Calculated properties

wurtzite-type ZnO with calcium substituted on 4.17% of the cation sites, fully relaxed Zn46Ca2O48 supercell, one special quasi-random structure | HSE06 on r²SCAN+rVV10 geometries (remark: this method missed its lab check) | calculated band gap (counting any defect levels): 2.68 eV
wurtzite-type ZnO with cadmium substituted on 33.3% of the cation sites, unstressed, one Zn32Cd16O48 SQS, uniform polarity inversion across the flat-layer hexagonal state | HSE06 on r²SCAN+rVV10 geometries | calculated band gap (at the transition state): 1.92 eV
monoclinic (P21/c) ZrO2 with Ca on 3.12% of the cation sites and compensating vacancies on 1.56% of the O sites, clamped to the polar phase's (001) plane at -3% biaxial strain, in its own lowest orientation, one quasi-random Zr31CaO63 cell | HSE06 on r²SCAN+rVV10 geometries (remark: not checked against measurements) | calculated band gap (counting any defect levels): 5.24 eV
wurtzite-type GaN with indium substituted on 8.33% of the cation sites, (0001) film, -2% epitaxial strain, one Ga44In4N48 SQS supercell | r²SCAN (remark: the same calculation in HSE06 missed its lab check) | calculated band gap (counting any defect levels): 2.10 eV